Computed values

Calculations on a Mn_Hf center in m-HfO₂ (spin-polarized, total moment 4 μB at charge state +1 and 3 μB at charge state 0) with DD-r2SCAN (remark: the spin is unsure; such values missed their lab check) yield a vertical emission energy for radiative capture of an electron by the defect in charge state +1 of 4.29 eV.